Calculated properties

According to HSE06 hybrid DFT, selenium-site sulfur (S(Se)) in Cu8AgSe6 (space group R-3) (site fraction 1/12) (remark: doubtful: the cells may differ in a second way, such as a distortion that only some of them made, so their differences needn't come from the stated change) has an energy of substitution of -0.07 eV.